Relaxed structures from a DFT study of randomly placed Cu atoms on Ti sites in TiN (Fm-3m); 12.0 per 100 lattice sites, or 24% of the Ti sites

They can include metastable forms, forms that only their symmetry keeps from distorting, and reference structures, such as a clean host or a free molecule. Many lattices were held, and may come from another functional. Learned potentials proposed many of the starting structures, and made any amorphous part.

A periodic cell (25 Cu, 104 N and 79 Ti atoms), relaxed in PBEsol with the lattice free:
208
Lattice="6.3479 -8.4346 6.3951 -10.5552 -6.3141 -0.0085 4.2195 -6.3239 -10.6433" pbc="T T T"
N -4.216 -10.54 -8.685
N -0.002 -10.615 -8.586
N 2.083 -8.438 -8.562
Ti -0.053 -12.668 -8.497
Ti -4.181 -12.622 -8.526
Ti -2.082 -10.605 -8.533
Ti 2.043 -10.593 -8.494
N -2.096 -8.457 -8.527
Ti 4.195 -8.426 -8.462
Ti 2.059 -6.3 -8.476
N 4.228 -6.319 -8.518
N -4.25 -14.666 -8.35
N -2.114 -12.667 -8.425
Ti -0.009 -8.521 -8.409
Cu -4.297 -10.493 -6.661
N -2.11 -10.541 -6.554
N 4.248 -12.625 -6.471
Cu 1.98 -8.74 -6.488
N 2.145 -6.207 -6.538
N 0.094 -16.863 -6.39
Ti -0.132 -14.821 -6.359
N 2.14 -14.765 -6.395
N -2.092 -14.67 -6.445
N -0.006 -12.742 -6.406
Ti 2.072 -12.678 -6.431
N 2.183 -10.691 -6.39
N -6.411 -10.518 -6.377
Ti 4.22 -10.497 -6.361
N -4.223 -8.399 -6.39
Ti 2.071 -4.177 -6.411
Ti -4.148 -14.817 -6.321
N -4.228 -12.671 -6.348
Ti -2.123 -12.513 -6.309
N 6.237 -10.512 -6.319
Ti -2.171 -8.466 -6.322
N -0.06 -8.381 -6.329
N 4.274 -8.393 -6.348
Ti -0.042 -6.304 -6.31
Ti 4.234 -6.298 -6.342
Ti 6.397 -12.549 -6.193
Cu -2.311 -16.702 -6.057
Cu -0.164 -10.442 -5.974
Cu 2.039 -6.616 -4.637
Cu -2.417 -6.123 -4.64
Cu 8.499 -12.534 -4.481
Cu -2.444 -10.47 -4.54
Ti 2.23 -18.989 -4.381
Cu 4.407 -12.928 -4.362
N 1.997 -12.659 -4.398
N -6.356 -8.41 -4.405
N 0.069 -18.973 -4.274
Ti -0.05 -16.859 -4.263
N 2.163 -16.889 -4.283
Ti 4.322 -16.859 -4.29
N 4.198 -14.896 -4.305
N 8.537 -14.882 -4.295
N 0.095 -14.757 -4.269
Cu -2.35 -14.651 -4.311
Ti 2.177 -14.699 -4.277
Ti -0.078 -12.657 -4.266
N 6.447 -12.608 -4.343
Ti -4.185 -12.54 -4.261
Ti 2.095 -10.615 -4.323
Ti -6.373 -10.495 -4.277
Cu 6.133 -10.536 -4.252
N 4.095 -10.426 -4.252
Ti -4.207 -8.411 -4.267
Ti 4.13 -8.363 -4.278
N -4.364 -14.608 -4.215
N -2.112 -12.543 -4.222
N -2.097 -8.462 -4.223
Ti -0.032 -8.394 -4.248
N 0.027 -6.338 -4.221
N 4.227 -6.257 -4.235
Ti -0.013 -4.275 -4.191
N 2.099 -4.11 -4.229
N 6.334 -17.059 -4.102
N -1.955 -16.804 -4.09
N 0.113 -10.582 -4.06
N -4.383 -10.491 -4.096
N 2.096 -8.543 -4.12
N -4.344 -6.366 -4.11
Cu 6.578 -14.59 -3.964
Cu 2.356 -12.612 -2.382
Cu 6.59 -12.342 -2.358
N 2.103 -14.839 -2.312
N 4.382 -12.648 -2.269
N -8.525 -8.407 -2.278
N -6.377 -6.425 -2.26
Ti 0.023 -18.973 -2.178
Ti -2.107 -16.803 -2.204
Ti -4.234 -14.703 -2.16
Ti 4.38 -14.588 -2.151
N -0.096 -12.671 -2.206
Ti 4.235 -10.692 -2.248
N -6.346 -10.556 -2.203
Ti -2.048 -8.432 -2.178
Ti 4.178 -6.263 -2.159
Ti 2.112 -4.062 -2.162
Ti 2.189 -16.87 -2.105
N 0.037 -16.849 -2.141
N -2.108 -14.722 -2.053
Ti 0.004 -14.728 -2.147
N -4.259 -12.601 -2.114
Ti -2.131 -12.612 -2.137
Ti 0.008 -10.611 -2.089
Ti -4.234 -10.495 -2.067
N 2.153 -10.528 -2.09
N 0.042 -8.455 -2.099
N -4.11 -8.449 -2.108
Ti 2.126 -8.418 -2.112
N 4.211 -8.41 -2.129
Ti -4.437 -6.446 -2.092
Ti 0.049 -6.363 -2.146
N -4.076 -4.425 -2.094
Ti -2.1 -4.305 -2.102
N 0.003 -4.287 -2.122
N 6.37 -14.899 -2.003
N 8.563 -12.665 -2.034
N -2.081 -10.544 -1.989
N 6.334 -10.386 -2.034
N -2.031 -6.383 -2.002
N 2.133 -6.331 -2.031
Cu -6.56 -8.493 -1.817
Cu 0.02 -2.073 -1.809
Cu 2.371 -14.521 -0.409
Cu 0.417 -12.9 -0.28
Cu -6.59 -6.23 -0.277
N 4.357 -14.875 -0.174
Cu 4.396 -12.573 -0.219
Ti -4.251 -4.333 -0.07
N 1.962 -4.259 -0.139
Ti -2.187 -2.142 -0.052
N -2.139 -16.843 -0.029
Ti 0.118 -16.842 -0.04
N -0.11 -14.84 -0.009
N -4.242 -14.728 -0.004
Ti -2.153 -14.695 0.04
Ti -4.279 -12.57 -0.001
N -2.201 -12.635 0.023
Ti 2.147 -10.76 -0.027
Ti 6.278 -10.604 -0.019
N -4.11 -10.538 0.024
N 0.048 -10.507 0.035
N 4.251 -10.489 -0.009
Ti -4.271 -8.466 0.018
N -2.058 -8.459 0.02
Ti 4.207 -8.452 0.001
Ti 0.068 -8.41 0.01
N 2.139 -8.441 -0.003
N -4.124 -6.379 0.037
Ti -2.056 -6.37 0.038
N 4.223 -6.382 0.003
N -8.564 -6.284 -0.005
N 0.037 -6.316 0.011
Ti 2.13 -6.221 0.009
N -2.112 -4.256 0.019
N -6.322 -4.174 0.036
Ti 0.027 -4.181 0.026
Ti -2.01 -10.581 0.074
Cu -6.629 -10.45 0.099
N 6.419 -12.678 0.164
N 2.296 -12.613 0.232
N -6.189 -8.379 0.153
N -0.119 -2.124 0.168
Cu -8.393 -8.544 0.294
N 6.308 -10.525 2.033
Ti -2.125 -16.804 2.086
Ti -4.271 -14.757 2.131
N -2.122 -14.741 2.129
Ti 0.007 -14.736 2.072
N -4.238 -12.634 2.127
Ti 0.041 -10.618 2.135
N 2.146 -10.573 2.06
N -6.202 -10.54 2.142
Ti -4.198 -10.539 2.139
Ti -6.367 -8.467 2.052
Ti 2.139 -8.515 2.09
N 4.215 -8.467 2.119
Ti -2.042 -8.435 2.149
N 0.046 -8.436 2.131
N -2.094 -6.355 2.137
N 2.123 -6.351 2.068
Ti 0.1 -6.273 2.109
Ti 4.175 -6.16 2.109
N -0.092 -4.194 2.139
Ti -2.04 -12.656 2.163
N 0.011 -12.656 2.161
Ti 2.088 -12.685 2.19
Ti 4.226 -10.61 2.241
N -2.066 -10.547 2.154
N -4.209 -8.452 2.158
N 4.267 -12.606 2.299
Cu 2.317 -4.191 2.31
N 2.124 -8.267 4.112
N 4.245 -6.432 4.112
Ti -2.081 -14.839 4.203
N -4.24 -14.674 4.237
Ti -2.028 -10.554 4.241
N -0.015 -10.428 4.242
Ti 0.13 -8.398 4.242
N -2.205 -12.662 4.25
Ti -4.309 -12.583 4.277
Cu 0.368 -12.403 4.263
N 4.196 -10.569 4.261
Ti 4.197 -8.481 4.265
Cu 2.13 -10.154 4.657
Ti 6.341 -8.449 6.361

A periodic cell (25 Cu, 104 N and 79 Ti atoms), relaxed in PBEsol with the lattice free:
208
Lattice="-10.683 0.0019 -6.2719 -4.3049 8.5217 8.4132 4.2798 8.4726 -8.3762" pbc="T T T"
Cu -6.338 8.543 -14.329
Cu -4.045 8.459 -12.618
N -6.511 8.577 -12.348
Cu -4.484 10.516 -10.585
N -8.502 4.342 -10.478
Ti -8.455 6.433 -10.495
N 0.027 8.471 -10.461
N -6.391 6.398 -10.377
N -4.23 8.435 -10.425
Ti -6.262 8.486 -10.397
Ti -2.232 8.47 -10.43
N -6.499 10.621 -10.407
N -8.543 12.733 -10.38
Ti -4.259 6.325 -10.344
Cu -2.672 10.527 -8.715
N -6.502 4.249 -8.367
Ti -8.564 4.316 -8.439
N -4.435 6.328 -8.427
N -8.562 6.377 -8.365
N 2.155 8.429 -8.39
Ti -0.013 8.481 -8.408
N -6.447 12.732 -8.354
Ti -6.327 6.356 -8.272
Cu -1.958 6.433 -8.344
Ti -8.595 8.445 -8.339
Cu -4.064 8.358 -8.331
N -6.555 8.513 -8.306
N -1.995 8.559 -8.336
N -8.579 10.587 -8.347
Ti -6.443 10.619 -8.269
Ti -8.53 12.764 -8.26
N -4.516 10.765 -8.188
Cu -0.49 10.373 -6.624
N -8.515 4.256 -6.368
Cu -4.011 6.3 -6.42
Ti -8.537 2.142 -6.278
N -10.556 2.172 -6.29
N -6.366 2.153 -6.265
N -4.276 4.193 -6.258
Ti -2.187 4.247 -6.327
Ti -0.015 6.328 -6.279
N -10.608 6.359 -6.329
N 2.091 6.362 -6.282
Ti -2.206 8.35 -6.296
N 0.005 8.406 -6.276
Ti 2.219 8.456 -6.286
N 2.314 10.475 -6.283
Ti -2.121 12.688 -6.317
Cu -6.764 13.123 -6.262
Ti -10.613 4.289 -6.247
Ti -6.338 4.255 -6.25
N -6.531 6.365 -6.222
N -2.036 6.386 -6.184
N -8.612 8.449 -6.231
Ti -6.247 8.434 -6.186
N -4.31 8.561 -6.244
Ti -8.606 10.535 -6.231
N -6.466 10.49 -6.223
N -10.7 10.595 -6.237
Ti -4.275 10.639 -6.198
N -8.671 12.587 -6.241
Ti -10.697 12.839 -6.246
N -4.211 12.787 -6.204
Ti -8.585 6.378 -6.123
N -2.32 10.669 -6.142
Cu -8.877 15.218 -6.112
Cu -11.292 5.91 -4.425
N -8.477 2.077 -4.255
N -10.726 8.619 -4.26
Ti 2.067 10.61 -4.256
N -4.191 2.039 -4.198
Ti -10.568 2.114 -4.168
Ti -6.528 2.203 -4.158
N -10.627 4.118 -4.161
N -1.951 4.113 -4.208
N -6.523 4.242 -4.152
Ti 0.077 4.26 -4.218
Cu -2.571 5.988 -4.189
N 0.135 6.384 -4.204
Cu -3.953 8.365 -4.213
Ti -0.041 8.478 -4.221
N 2.122 8.51 -4.168
N -1.994 8.64 -4.191
Ti -6.416 10.664 -4.203
N -10.68 12.705 -4.16
Ti -0.005 12.743 -4.158
Ti -8.566 12.771 -4.221
N -2.172 12.766 -4.169
Ti -6.474 14.835 -4.206
Cu -4.498 4.223 -4.113
Ti -6.363 6.328 -4.137
N -8.493 6.489 -4.133
Ti -8.662 8.51 -4.116
N -6.546 8.546 -4.148
Ti -10.729 10.638 -4.113
N -8.566 10.633 -4.136
N 0 10.631 -4.122
N -4.332 10.726 -4.128
Ti -2.111 10.68 -4.09
N -6.414 12.748 -4.108
Ti -4.255 12.806 -4.144
N -8.388 14.751 -4.108
N -4.266 14.891 -4.137
Cu -10.317 15.164 -4.058
Cu -8.643 4.339 -3.998
N -4.479 6.405 -4.033
Cu -10.847 8.098 -2.4
Ti 0.093 2.143 -2.159
N -6.231 2.159 -2.164
Ti -10.728 4.243 -2.186
N -2.065 2.115 -2.119
Ti -4.215 2.217 -2.069
Ti -2.126 4.299 -2.058
N 0.021 4.258 -2.108
Ti -4.23 6.314 -2.083
Ti -8.656 6.431 -2.092
N -2.142 6.367 -2.115
Ti -0.098 6.355 -2.143
Ti -2.173 8.398 -2.089
N -0.035 8.465 -2.087
Ti -6.337 8.553 -2.102
Cu -12.456 10.277 -2.061
N -2.15 10.537 -2.073
N -6.392 10.633 -2.105
Ti -4.291 10.692 -2.066
N -10.565 10.783 -2.051
N 0.147 12.581 -2.073
Ti -10.688 12.835 -2.054
N -8.571 12.754 -2.092
N -4.379 12.759 -2.05
Cu -1.703 13.156 -2.064
N -6.435 14.901 -2.1
N -2.297 15.008 -2.081
Ti -6.507 4.236 -2.046
N -4.244 4.247 -2.006
N -10.66 6.233 -1.973
N -6.448 6.383 -2.048
N -8.481 8.54 -2.046
N -4.284 8.529 -2.039
Ti -0.007 10.588 -2.038
Ti -8.555 10.655 -2.044
Ti -4.322 14.833 -2.034
N -8.538 4.359 -1.934
Ti -6.477 12.752 -1.911
Cu 0.292 15.2 -1.937
N -3.992 1.956 -0.109
N -1.909 4.034 -0.099
Ti -1.985 2.052 -0.019
Cu -4.745 3.754 0.026
N -12.706 6.362 -0.022
N -8.585 6.433 0.039
Ti -6.425 6.417 0
N -4.433 6.563 0.019
Ti -0.097 8.357 0.019
Ti -12.771 8.532 0.002
Ti -8.581 8.538 0.003
N -6.417 8.506 0.014
Ti -4.263 8.603 0.033
N -2.162 8.594 0.01
N -8.722 10.57 0.037
N -12.824 10.677 0.033
Ti -10.711 10.703 -0.018
Cu -6.748 10.742 0.035
N -4.17 10.669 0.024
Ti -2.083 10.686 -0.05
Ti -4.209 12.748 0.023
N -2.133 12.748 0.048
N -0.12 14.741 0.019
N -4.156 14.863 0.033
Ti -2.021 14.906 0.036
Ti -8.663 4.259 0.084
N -6.581 4.391 0.056
Ti -10.714 6.423 0.079
N -10.683 8.533 0.063
N -6.275 12.782 0.056
Cu -8.334 12.852 0.095
Cu -2.694 5.717 0.227
Cu -2.831 3.672 1.799
N -12.673 8.649 1.99
Ti -8.522 6.417 2.144
N -6.433 6.438 2.132
Ti -4.314 6.426 2.074
N -10.535 6.558 2.143
Ti -2.15 8.545 2.098
N -8.53 8.553 2.122
Ti -6.42 8.605 2.082
N -4.294 8.57 2.109
Ti -8.538 10.685 2.148
Ti -4.248 10.694 2.127
N -2.145 10.676 2.093
N -4.269 12.779 2.113
N -4.465 4.456 2.228
N -2.353 6.548 2.161
Ti -10.694 8.572 2.169
N -6.415 10.669 2.16
Ti -2.09 12.781 2.177
Ti -2.191 6.312 4.144
N -4.308 6.394 4.188
N -2.253 8.374 4.208
N -6.403 8.526 4.223
Ti -4.302 8.526 4.181
N -4.328 10.65 4.19
Ti -6.386 6.371 4.258
N -10.56 8.525 4.269
Ti -8.5 8.491 4.257
Ti -6.432 10.699 4.259
N -4.267 8.662 6.226
Ti -6.305 8.502 6.321

A periodic cell (25 Cu, 104 N and 79 Ti atoms), relaxed in PBEsol with the lattice free:
208
Lattice="-0.0153 -8.5168 8.4262 -4.2262 8.5264 8.4436 -12.6682 -2.1416 -2.0959" pbc="T T T"
N -8.596 -1.956 -0.162
N -12.679 -2.143 -0.012
Ti -10.528 -2.111 -0.033
Ti -4.241 -0.077 0.004
N -2.12 -0.058 0.032
N -10.568 -0.013 0.039
Cu -8.449 -2.227 1.83
Ti -6.528 -4.207 2.036
N -8.426 0.017 1.96
N -12.659 -4.261 2.109
Ti -10.452 -4.253 2.072
Ti -4.21 -2.191 2.07
Ti -12.712 -2.111 2.082
N -10.615 -2.131 2.106
N -2.119 -2.149 2.097
Ti -0.031 -2.081 2.113
Ti -6.394 -0.073 2.076
N -4.233 -0.123 2.104
N -12.686 -0.032 2.115
Ti -10.408 -0.014 2.106
Ti -2.139 0.01 2.128
Ti -12.738 2.04 2.113
N -10.61 2.06 2.09
N -2.082 2.081 2.112
N -8.457 -4.236 2.187
N -6.254 -2.114 2.193
Cu -4.234 2.104 2.162
Cu -8.434 2.104 2.327
Cu -8.436 -0.36 3.914
N -6.333 -4.229 4.12
N -10.589 0.018 4.092
N -6.263 0.048 4.074
N -12.641 -6.386 4.16
Ti -10.547 -6.376 4.231
Ti -6.327 -6.295 4.239
Ti -12.636 -4.273 4.248
N -10.537 -4.266 4.204
Ti -4.209 -4.253 4.235
N -2.104 -4.245 4.206
Ti -10.517 -2.159 4.181
N -12.632 -2.134 4.209
N -4.235 -2.111 4.233
Ti -2.112 -2.127 4.199
N -14.685 0.023 4.231
Ti -4.219 0.012 4.217
N -2.119 -0.021 4.225
Ti -14.798 2.126 4.243
N -12.664 2.129 4.191
Ti -10.497 2.061 4.223
Ti -6.33 2.097 4.173
N -10.551 4.135 4.203
N -2.125 4.144 4.229
Ti -12.609 -8.505 4.316
N -8.445 -6.364 4.274
Ti -8.456 -4.28 4.3
Ti -6.374 -2.177 4.268
Ti -12.633 -0.013 4.274
N -4.24 2.113 4.282
Ti -2.195 2.083 4.271
Ti -4.198 4.202 4.286
N -14.777 4.252 4.276
N -6.344 4.257 4.255
N -8.408 -2.253 4.384
N -8.45 2.221 4.375
Cu -10.463 -0.209 6.043
Cu -6.594 -0.028 5.996
N -4.079 -4.071 6.2
N -10.541 -2.249 6.22
N -12.648 4.407 6.195
N -12.82 -8.675 6.327
N -8.39 -8.496 6.291
N -6.436 -6.472 6.302
Ti -8.413 -6.383 6.336
N -10.466 -6.272 6.298
N -1.992 -6.24 6.32
N -12.618 -4.119 6.305
N -6.336 -2.067 6.349
N -2.057 -2.104 6.276
N -12.744 -0.15 6.337
Ti -2.091 -0.005 6.331
Cu -12.341 1.747 6.313
N -14.816 2.16 6.346
Ti -6.3 4.229 6.331
Ti -10.607 4.295 6.347
N -8.46 4.287 6.343
N -14.795 6.305 6.329
Cu -10.91 -8.171 6.368
Cu -4.531 -5.978 6.389
Ti -10.578 -4.277 6.387
N -8.485 -4.262 6.367
Ti -12.693 -2.142 6.385
Ti -4.296 -2.125 6.398
Ti -8.477 -2.012 6.398
N -4.104 -0.119 6.355
Ti -14.833 0.081 6.351
Cu -4.502 1.814 6.351
Ti -8.458 1.985 6.375
N -6.455 2.216 6.394
N -10.45 2.288 6.37
Ti -14.713 4.224 6.363
N -4.198 4.361 6.352
N -6.308 6.313 6.366
Ti -8.487 6.377 6.37
Cu -12.843 -6.035 6.488
Ti -2.092 -4.219 6.458
N -8.517 0.012 6.542
Cu -6.198 -4.06 6.636
Cu -14.74 -2.507 8.085
Cu -12.663 3.991 8.137
N -12.671 -2.182 8.349
Cu -10.509 -1.82 8.306
N -2.139 0.162 8.306
Ti -12.67 -8.568 8.375
Ti -8.44 -8.483 8.355
N -6.357 -8.405 8.434
N -4.262 -6.562 8.377
N -8.468 -6.35 8.355
Ti -2.235 -6.426 8.358
N -2.149 -4.438 8.425
Ti -8.486 -4.296 8.449
N -8.374 -2.12 8.386
N -4.361 -1.97 8.444
Ti -4.198 0.069 8.417
N -12.656 2.016 8.415
Ti -10.68 2.122 8.437
Ti -14.683 2.178 8.439
N -10.471 4.163 8.447
Ti -8.402 4.269 8.443
N -6.325 4.251 8.444
Ti -4.254 4.258 8.449
Cu -10.861 6.101 8.416
Ti -6.284 6.387 8.419
N -4.189 6.384 8.433
Ti -4.23 8.485 8.418
N -12.687 -6.452 8.482
Ti -10.595 -6.459 8.452
Ti -6.256 -6.321 8.503
N -10.585 -4.371 8.457
Ti -12.677 -4.226 8.484
Cu -2.48 -2.477 8.465
Ti -6.343 -2.08 8.531
Ti -12.632 -0.073 8.487
N -14.636 0.159 8.458
N -8.438 2.117 8.476
Ti -6.28 2.113 8.467
N -4.213 2.168 8.465
N -14.81 4.304 8.457
N -8.37 6.374 8.454
N -6.423 -4.233 8.587
Ti -8.487 0.005 8.557
N -6.334 0.039 8.557
N -10.567 0.148 8.639
Cu -4.248 -4.576 8.708
Cu -12.699 -2.049 10.376
N -6.347 -6.371 10.547
Ti -10.522 -4.098 10.534
Cu -14.582 -3.818 10.45
Cu -8.527 -2.185 10.479
Ti -14.753 0.007 10.503
Cu -3.867 1.813 10.529
Cu -12.564 2.101 10.5
Ti -8.494 2.21 10.54
Ti -6.291 4.23 10.528
N -4.22 4.362 10.545
N -12.611 -4.404 10.553
N -8.461 -4.265 10.576
Ti -2.165 -4.322 10.556
Ti -6.372 -4.19 10.599
N -2.11 -2.314 10.57
N -10.585 -2.159 10.592
N -6.277 -2.1 10.602
Ti -4.091 -2.103 10.615
N -4.318 -0.094 10.618
N -12.664 0.005 10.57
Ti -6.354 0.019 10.603
N -8.462 0.078 10.631
N -14.862 2.179 10.556
N -10.48 2.242 10.592
N -6.405 2.159 10.581
N -8.437 4.271 10.55
N -4.248 -4.12 10.697
N -14.914 -1.912 10.663
Ti -10.579 -0.247 10.652
Ti -12.691 -4.33 12.57
N -14.757 0.037 12.624
Ti -12.681 0.028 12.641
N -8.44 2.147 12.643
Ti -4.26 4.243 12.59
Ti -8.481 -4.229 12.655
Cu -10.716 -2.361 12.662
Ti -14.737 -2.122 12.663
N -12.775 -2.061 12.708
Ti -6.372 -2.086 12.682
N -4.283 -2.102 12.702
Ti -8.461 0.031 12.695
N -6.339 0.026 12.684
N -10.563 0.134 12.673
Ti -4.236 0.059 12.672
Ti -6.353 2.156 12.69
N -4.247 2.185 12.72
N -8.363 -2.082 12.784
Ti -12.646 -2.058 14.746
Ti -4.225 -2.063 14.73
Ti -10.531 0.009 14.734
N -10.575 -2.105 14.772
N -8.569 -0.14 14.792
N -4.168 0.025 14.785
Cu -6.694 0.387 14.757
